| Compound | System | Theory | Remark | Result |
|---|---|---|---|---|
| molybdenum (110) (clean starting surface, added chlorine coverage 10.7 nm⁻²) | recoil ejection of Cl from the surface, T = 0 K, cell area A = 0.84 nm², E_recoil = 3.488 eV, outward and ⊥ surface, outermost Cl bound to 1 surface Mo, single trajectory | r2SCAN molecular dynamics | - | upward displacement of the Cl atom at 13.78 fs 0.58 Å; upward displacement of the Cl atom at 25.92 fs 1.02 Å; upward displacement of the Cl atom at 43 fs 1.55 Å; upward displacement of the Cl atom at 63.5 fs 2.08 Å; upward displacement of the Cl atom at 83.49 fs 2.53 Å; upward displacement of the Cl atom at 110.01 fs 3.06 Å |
| a-HfO₂, initially bare, after adding HCl at 0.8 nm⁻² | recoil ejection of Cl from the surface, T = 0 K, cell area A = 1.19 nm², E_recoil = 6.135 eV, outward and ⊥ surface, outermost Cl bound to 1 surface Hf, single trajectory | r2SCAN molecular dynamics | a learned potential made the glass | upward displacement of the Cl atom at 10.3 fs 0.58 Å; upward displacement of the Cl atom at 19.3 fs 1.03 Å; upward displacement of the Cl atom at 29.8 fs 1.51 Å; upward displacement of the Cl atom at 41.8 fs 2.00 Å; upward displacement of the Cl atom at 55.3 fs 2.51 Å; upward displacement of the Cl atom at 70.3 fs 3.02 Å |